| Compound | Space group | Case | Method | Remark | Result |
|---|---|---|---|---|---|
| MoMnN2 | #187 | P = 9 GPa | DFT-PBEsol | - | total magnetic moment per atom 0.00 μB per atom |
| CaMgZr2P4 | P4/mmm | - | DFT-PBE | without LO-TO splitting | highest-frequency Γ mode without LO–TO splitting 386 cm-1 |